DFT results

Task: estimate the PBEsol ΔSCF on r²SCAN geometries result for gold incorporated on the cadmium sublattice in cubic CdTe (charge -1, atom: Cd with 4 Te at 2.80 to 2.86 Å, 4.6 Å from the defect) (remark: such values missed their lab check, which had only other elements).
Answer: Cd 3d core-level shift (CLS) referenced to the ideal bulk crystal -0.30 eV

Task: estimate the HSE06 ΔSCF on r²SCAN geometries result for a pair made of cadmium incorporated on the gallium sublattice and fluorine incorporated on the nitrogen sublattice in wurtzite GaN (space group P6_3mc) (charge +1, atom: Cd with 3 N at 2.13 to 2.14 Å and 1 F at 2.39 Å, part of the defect) (remark: such values missed their lab check, which had only other elements).
Answer: Cd 3d core-level binding energy shift relative to substitutional Cd on the Ga site in charge state -1 1.51 eV